tetragonal Sr5Si3(112) surface (I4/mcm), top layer half a plane of Sr, then Sr | DFT (r2SCAN) | outward relaxation of surface Sr atoms relative to the slab center -0.33 Å
NiMn4O8 (C2/m), (31-2) surface, ending in O over O and Mn | r2SCAN+U | outward relaxation of surface O atoms relative to the slab center -0.10 Å
orthorhombic Y4GeO8(010) surface (Pnma), top layer half a plane of O, then half a plane of Y, half a plane of Y, half a plane of O and O | DFT (r2SCAN) | outward relaxation of surface O atoms relative to the slab center 0.04 Å
orthorhombic SnPdSm(101) surface (Pnma), top layer Sm, then SnPdSm | DFT (r2SCAN) | outward relaxation of surface Sm atoms relative to the slab center -0.19 Å